First-principles data

When a (110) slab of CuSnSb2 in I-42d (film thickness 4.3 Å) is calculated with r2SCAN+SOC (remark: doubtful), the density of states within about 0.2 eV of the Fermi energy is 0.594 states/eV per atom. We ran vdW-DF3-opt2 on TiMo2Al8 in Cm and found that its density of states within about 0.4 eV of the Fermi energy is 0.453 states/eV per atom. When Na3AsS4 in Pmn2_1 is calculated with r²SCAN, the E_onset (α = 10 μm⁻¹) is 3.336 eV, the reflectance at 589 nm is 12.11 %, the refractive index at a wavelength of 589 nm is 2.067, the k at 589 nm is 0.000 and the refractive index at a wavelength of 193 nm is 2.325. When the point defect Ag(Ta) in MAX-phase Ta2GaC (1/16 substitution) is calculated with r²SCAN, the density of states within about 0.4 eV of the Fermi energy is 0.333 states/eV per atom. We ran r²SCAN on a neutral H interstitial in Sr2PtPd3 in R-3m (24-atom cell, from the pure elements) and found that its formation enthalpy is 0.05 eV. When the point defect F(O) in matlockite-type EuOCl (1/8 substitution) is calculated with optPBE-vdW (remark: doubtful: it includes the strain energy of another functional's geometry), the ΔE_sub is -2.43 eV. When Sn2Ge3SiN8 in Imm2 is calculated with HSE12s, the calculated widest band gap in the vicinity of the Fermi level is 2.450 eV and the calculated HOMO-LUMO gap is 2.450 eV. When the neutral point defect H(i) in RbTlC2O6 in R-3 (30-atom simulation cell, with respect to the elemental phases) is calculated with SevenNet-0 (machine-learned potential), the formation enthalpy is -0.69 eV. We ran MS0 on the (010) surface of NbCoAl in Pnma (3.9 Å film) and found that its density of states within about 0.2 eV of the Fermi energy is 0.714 states/eV per atom. As measured, undoped HfSiO4 (amorphous) has a band gap of 6.0 eV. When Re substituting for Si in HfSiO4 in I41/amd (12.5% Re) is calculated with HSE (remark: doubtful: the run may have ended in a false, metastable or unconverged electronic or spin state), the calculated widest band gap in the vicinity of the Fermi level is 2.616 eV, the calculated HOMO-LUMO gap is 1.584 eV, the total spin magnetic moment of the cell is 1 μ_B and the maximum site-projected spin moment is 0.797 μ_B. When the (010) surface of ZrMnGe in Pnma (3.7 Å film) is calculated with r²SCAN, the work function Φ is 4.02 eV. We ran DFT-LDA on the point defect P(O) (site 3 of 4) in MgZn3O4 in Pmc2_1 (1/16 substitution) and found that its calculated HOMO-LUMO gap is 0.000 eV. We ran GGA-PBEsol on a neutral Ca interstitial in CaMg2PAs in P3m1 (30-atom cell) (remark: doubtful: the moment doesn't fit the electron count, so bands are partly filled on this k-mesh) and found that its total spin magnetic moment of the cell is 0.628 μ_B and its maximum site-projected spin moment is 0.036 μ_B. When a (100) slab of PdZrAs2 in P4/nmm (film thickness 9.7 Å) is calculated with HSE (remark: doubtful: it includes the strain energy of another functional's geometry), the E_surf is 1.32 J m-2. When SrMg2Ti2O7 in Cm is calculated with r²SCAN (remark: doubtful), the harmonic mean of the directional hole effective masses is 1.999 mₑ. We ran PET-OMat-S (machine-learned potential) on PdZnIn4 in P4/mmm and found that its B0 is 46 GPa.